SiO2/GaN(1-100), N atom (bonded to 3 Ga at 1.85 Å; 0.0 Å from the defect's centre; 0.8 Å into the GaN from the interface) at an N dangling bond (backed by three Ga) (charge -1; 0.8 Å into the GaN from the interface) in a stack | DFT-HSE06 (remark: one small model of the interface) | q_N (IAO, ground state) -0.92 e